{"formula": "short-circuited Mo(110)/Hf0.5Zr0.5O2(001)/Mo(110) capacitor with a polar Pca2_1 film", "case": "8 cation planes thick, ordered alloy, bcc Mo strained to fit the film, abrupt single-domain model, polarization counted from cubic fluorite, with 1/6 O added for each outermost cation at its top interface, at the top electrode", "xc": "PBEsol on r2SCAN+rVV10 geometries", "remark": "the same calculation in r2SCAN+rVV10 missed its lab check; includes any change in the interface's bonding", "change in electron barrier height on polarisation reversal (pointing away from the electrode minus towards it) [eV]": -0.22}